Simulation summary

Within MACE-MPA-0 (machine-learned potential), BaMgCu5P2 (No. 123) is found to have a wavenumber of the lowest-lying optical phonon at the Brillouin zone centre (negative if imaginary) of 65.30 cm-1.
MgZrCu (No. 129) was studied in PBEsol, where its wavenumber of the lowest-lying optical phonon at the Brillouin zone centre (negative if imaginary) equals 94.73 cm-1.
FrLiHgSe2 (No. 119) was studied in PET-MAD-S 1.6 (machine-learned potential), where its wavenumber of the lowest-lying optical phonon at the Brillouin zone centre (negative if imaginary) equals 38.14 cm-1.
AgSeO3 (No. 11) was studied in r2SCAN, where its wavenumber of the lowest-lying optical phonon at the Brillouin zone centre (negative if imaginary) equals 22.45 cm-1.